Computed values

SiO2(101) surface in the α-cristobalite phase with a silanol number of 4.9 OH/nm² (single silanols), etch step (*O)3Si(NH2) + HF(g) + H2O(g) → (*O)2SiF(NH2) + *OH + H2O(g) (HF breaking the Si-O back bond, with H2O as the proton's relay), 1.63 nm² surface cell / HSE06-D3(BJ)//r²SCAN+rVV10 with a ωB97M-V cluster correction (remark: not checked against measurements; a proton is already shared or passed in the adsorbed state; other bonds change too) / E(slab with both reactants co-adsorbed) − E(slab) − ΣE(isolated molecules): -1.47 eV